DFT results

Within r2SCAN, Y$_{2}$ScIrAl$_{3}$Sn$_{2}$ (space group Amm2) is found to have a DOS within ~0.2 eV of E$_{F}$ of 0.261 states/eV per atom. Within HSE06, Hg2InBi5 (space group Cm) is found to have a DOS within ~0.2 eV of E$_{F}$ of 0.405 states/eV per atom. Mg7Zn (space group P-6m2) (-1% uniaxial strain along [1-100]) was studied in HSE12s (remark: doubtful), where its DOS within ~0.2 eV of E$_{F}$ equals 0.316 states/eV per atom. Within HSE06, Zr2NbGe2 (space group P4/mbm) is found to have a DOS within ~0.2 eV of E$_{F}$ of 0.357 states/eV per atom. Within BEEF-vdW, V$_{3}$Cr$_{5}$ (space group P4/mmm) is found to have a DOS within ~0.2 eV of E$_{F}$ of 0.652 states/eV per atom. Nb$_{4}$Ga$_{3}$ (space group P6/mmm) (ε_[1$\bar{1}$00] = +0.5%, uniaxial) was studied in PBEsol, where its DOS within ~0.2 eV of E$_{F}$ equals 0.844 states/eV per atom, its elastic strain energy equals 0.205 meV atom⁻¹ and its uniaxial stress σ (positive in tension) equals 0.977 GPa. Within MS0, IrRu$_{7}$ (space group Fm$\bar{3}$m) is found to have a DOS within ~0.2 eV of E$_{F}$ of 0.903 states/eV per atom. Within r2SCAN+SOC, nickeline (NiAs) (space group P63/mmc) (+1.5% biaxial strain in the (0001) plane) is found to have a DOS within ~0.2 eV of E$_{F}$ of 0.542 states/eV per atom and a mean Fermi velocity ⟨v$_{F}$⟩ of 5.617 10⁵ m/s. Within PBEsol, CuInSn$_{2}$O$_{6}$ (space group R3) is found to have a DOS within ~0.2 eV of E$_{F}$ of 0.718 states/eV per atom. Within r2SCAN, Fe$_{6}$BP$_{2}$ (space group P$\bar{6}$2m) (ISPIN = 1) is found to have a DOS within ~0.2 eV of E$_{F}$ of 1.110 states/eV per atom and an E − E$_{FM}$ (reference started ferromagnetic) of 522.4 meV per Fe atom. Sc$_{2}$InO (space group R$\bar{3}$m) was studied in PBEsol, where its DOS within ~0.2 eV of E$_{F}$ equals 0.297 states/eV per atom and its mean Fermi velocity ⟨v$_{F}$⟩ equals 5.029 10⁵ m/s. Within LDA+SOC, titanium phosphide (space group Fm$\bar{3}$m) is found to have a DOS within ~0.2 eV of E$_{F}$ of 0.667 states/eV per atom and a mean Fermi velocity ⟨v$_{F}$⟩ of 5.011 10⁵ m/s.